## bixbyite In2O3 (space group Ia-3), Ca on In's site, charge 0, spin 1/2, on the In site with 6 O at a mean 2.18 Å, about C1 symmetry
DD-PBE0 on HSE06 geometries results
remark: a lower, rearranged state exists
N↑ − N↓ summed over all Ca atoms: 0.00 electrons
N↑ − N↓ summed over all In atoms: -0.03 electrons
N↑ − N↓ summed over all O atoms: 1.03 electrons